{"formula": "bare tetragonal SrTiO3(001), TiO2-ended", "case": "ordered monolayer of the sulfonic acid C4H10O3S (R-SO3H → RSO3* + H*, R = butyl, H* on a surface anion)", "xc": "rev-vdW-DF2", "remark": "this kind of calculation missed its lab check", "energetically most favorable coverage on a per-molecule basis (out of 2.2, 3.3 and 4.95) [molecules/nm²]": 3.30}